Calculated properties

According to MACE-MPA-0 (machine-learned potential), Au₂Cd₂O₅ (No. 164) (remark: doubtful: it includes the strain energy of another functional's geometry) has a ΔE_f of -0.36 eV atom⁻¹.
At the PBEsol level, ZnSe (No. 186) (on the lattice of ZnS) shows a lowest zone-center optical phonon frequency (negative if imaginary) of 16.19 cm^-1.
At the PBE level, Al3GaAs4 (P-43m) (+4.5% biaxial strain in the (111) plane) shows a total energy per atom referenced to zero strain of 40.75 meV/atom and a mean in-plane stress σ_∥ (positive = tensile) of 5.680 GPa.
According to GLLB-SC, NbY₃O₇ (No. 65) (at 10 GPa) has a directional harmonic mean hole mass ⟨1/m_h*⟩⁻¹ of 1.586 mₑ.